{"formula": "Co4PdFe", "sg": "Pmm2", "xc": "DFT (LDA)", "remark": "without LO-TO splitting", "highest zone-center phonon [cm-1]": 274}
{"formula": "Pb3HgS4", "sg": "P-43m, No. 215", "xc": "optB88-vdW", "remark": "without LO-TO splitting", "highest zone-center phonon [cm-1]": 241}